DFT results

[rev-vdW-DF2] reaction Ti(NH2)CpCl2* → Ti(NH2)CpCl* + Cl* on N/Ti-terminated TiN(100): transition-state Ti–Cl bond length for the bond being broken = 3.28 Å, imaginary frequency of the transition state (magnitude, rigid slab) = 55 1/cm, q_Bader(ads) at the TS = -0.73 e, zero-point energy contribution to the forward activation barrier = -0.02 eV
[rev-vdW-DF2] reaction TiCl* + H* → Ti* + HCl* on Si-terminated C49-TiSi2(021) (axes a < c < b): transition-state Ti–Cl bond length for the bond being broken = 3.54 Å, Cl-H bond length in the transition state (forming bond) = 1.63 Å, imaginary frequency of the transition state (magnitude, rigid slab) = 840 1/cm, q_Bader(ads) at the TS = 0.54 e, zero-point energy contribution to the forward activation barrier = -0.10 eV
[rev-vdW-DF2] Ti(CH3)Cl3* + AlCl3* ⟶ Ti(CH3)Cl2* + AlCl4* step at the Al-terminated γ-TiAl (110) slab (remark: further bonds break past the saddle): transition-state Ti–Cl bond length for the bond being broken = 3.27 Å, Cl-Al bond length in the transition state (forming bond) = 2.38 Å, imaginary frequency of the transition state (magnitude, rigid slab) = 65 1/cm, q_Bader(ads) at the TS = -3.10 e, zero-point energy contribution to the forward activation barrier = -0.02 eV
[rev-vdW-DF2] dechlorination step TiCpCl3* + Al(CH3)2* → TiCpCl2* + Al(CH3)2Cl* on the Al termination of Al3Ti(110) (remark: further bonds break past the saddle): transition-state Ti–Cl bond length for the bond being broken = 3.05 Å, Cl-Al bond length in the transition state (forming bond) = 2.98 Å, imaginary frequency of the transition state (magnitude, rigid slab) = 98 1/cm, q_Bader(ads) at the TS = -1.43 e, zero-point energy contribution to the forward activation barrier = 0.01 eV